First-principles data

With r²SCAN on r²SCAN+rVV10 geometries, we obtain for a surface Ru atom (bonded to H and 9 Ru, and to Si of the adsorbate; 1.2 Å below the adsorbate-free surface's top heavy atom) beside intact adsorbed SiH2(NEt2)2 on Ru(0001)-(2×2) with 0.25 ML of O in hcp sites (coverage = 0.57/nm2) (remark: partly dissociated, with a bond stretched by over 18%; at best metastable, as a reacted form is lower; a bond of the surface opens) a Bader charge of Ru (ground state) of -0.24 e and a Bader charge of Ru (with the core hole, counting its charge) of -0.51 e.